First-principles data

[PBE0-D3(BJ)/SMD//B3LYP-D4 with 12 explicit outer waters] the aqueous half-reaction [TeOF5(OH)]²⁻ + 2 H⁺ + 2 e⁻ ⇌ [TeF5(OH)]²⁻ + H2O (remark: the method's mean absolute error on like measurements is 0.19 V): standard reduction potential vs SHE = 1.45 V